Calculated properties

germanium, interstitial Fe (Fe_i), neutral defect with 2 unpaired electrons by r2SCAN + T-matrix (remark: not checked against measurements; leaves out scattering by the defect's spin or reorientation; sensitive to a small gap between the defect's levels) => lowest phonon scattering resonance frequency (sharp or broad) from phase-shift analysis 3.7 THz
zinc blende Ge0.5Si0.5, Rh dopant on a Ge site (Rh_Ge), ordered model, charge q = 0, spin moment 1 μB by r2SCAN + T-matrix (remark: not checked against measurements; leaves out scattering by the defect's spin or reorientation; rough, as its electronic state depends on the k-points; the real, disordered material conducts heat much less well) => lowest phonon scattering resonance frequency (sharp or broad) from phase-shift analysis 1.6 THz
IGZO (#160), Pb dopant on a Zn site (Pb_Zn), ordered cell, defect charge +2 by r2SCAN + T-matrix (remark: not checked against measurements; the defect's scattering is probably a little low; a charged defect's resonance can depend on the cell's size; the real, disordered material conducts heat much less well) => lowest phonon scattering resonance frequency (sharp or broad) from phase-shift analysis 2.1 THz
zinc monoxide, Ba dopant on a Zn site (Ba_Zn), neutral charge state by r2SCAN + T-matrix (remark: not checked against measurements) => lowest phonon scattering resonance frequency (sharp or broad) from phase-shift analysis 1.6 THz
c-boron nitride, As dopant on a B site (As_B), q = +1, 1 unpaired spin by HSE06 (partly with r2SCAN force constants) + T-matrix (remark: not checked against measurements; the defect's scattering is probably a little low; a charged defect's resonance can depend on the cell's size; leaves out scattering by the defect's spin or reorientation; from a small supercell, whose images affect the defect strongly) => lowest phonon scattering resonance frequency (sharp or broad) from phase-shift analysis 7.9 THz
aluminium antimonide, B dopant on an Al site (B_Al), neutral charge state by r2SCAN + T-matrix (remark: not checked against measurements) => lowest phonon scattering resonance frequency (sharp or broad) from phase-shift analysis 3.1 THz
MgO (Fm-3m), As on Mg's site, charge +3 by r2SCAN + T-matrix (remark: not checked against measurements; the defect's scattering is probably a little low; a charged defect's resonance can depend on the cell's size) => lowest phonon scattering resonance frequency (sharp or broad) from phase-shift analysis 11 THz
aluminium nitride, Au dopant on an Al site (Au_Al), charge state -2 by PBEsol (partly with r2SCAN force constants) + T-matrix (remark: not checked against measurements; the defect's scattering is probably a little low; a charged defect's resonance can depend on the cell's size; from a small supercell, whose images affect the defect strongly; rough, as an atom is too loosely held to be harmonic) => lowest phonon scattering resonance frequency (sharp or broad) from phase-shift analysis 1.0 THz